DFT results

HISS predicts that V_O+H+F near the interface of amorphous SiO2 on amorphous InGaZnO4 (at a depth of 0.8 Å in amorphous InGaZnO4 from interface 1) (remark: one site in one model; shallow levels aren't counted) has a stable charge across the gap of amorphous InGaZnO4 of 2 e.
r²SCAN predicts that aluminum on the gallium site with added hydrogen near the interface of a-Al2O3 on a-InGaZnO4 (at a depth of 6.3 Å in amorphous InGaZnO4 from interface 1) (remark: one site in one model; shallow levels aren't counted; includes a wider rearrangement of the stack) has a stable charge across the gap of amorphous InGaZnO4 of 1 e.